Calculated properties

At the PBEsol level, trirutile MgO$_{6}$Ta$_{2}$(001) surface (film thickness 18.4 Å) shows a mean distance to the nearest neighbour of 1.940 Å, a distance between the film's outermost nuclei of 17.67 Å and a shortest distance between two atoms of 1.850 Å.
At the PBE level, the neutral Va$_{F}$ defect (next to 1 Na and 1 Zr) in F$_{8}$Na$_{3}$Zr (Cmcm) (supercell size: 24 atoms, reference: pure elements) shows a formation energy of 1.06 eV.
At the PBE0 level, AlGa$_{2}$N$_{8}$Nb$_{3}$ (Pm) shows a calculated band gap of 3.40 eV.
At the PBE+D3 level, the neutral Va$_{Sb}$ defect (next to 5 S and 1 Te) in a sheet of ordered Sb$_{2}$S$_{1.5}$Te$_{1.5}$ (supercell size: 20 atoms, reference: pure elements) (remark: doubtful: it includes the strain energy of another functional's geometry) shows a formation energy of 1.81 eV.
According to r2SCAN0, ordered Ba$_{0.5}$Sr$_{0.5}$Hf$_{0.5}$Ti$_{0.5}$O$_{3}$ (Cm) (remark: doubtful: it includes the strain energy of another functional's geometry) has an energy of mixing from BaSrTi2O6 and BaSrHf2O6 in the Imm2 structure of 2.755 meV/atom.
According to PBE, LiMgCo12P8 (P-6m2) has a formation energy of -0.66 eV per atom.
At the r2SCAN level, Mo$_{3}$NbW$_{2}$(100) surface (C2/m) (film thickness 9.5 Å) shows a density of states within about 0.2 eV of the Fermi level of 0.715 states/eV per atom.
At the LDA level, NbS$_{4}$Ti (P$\bar{1}$) shows a calculated band gap of 0.00 eV.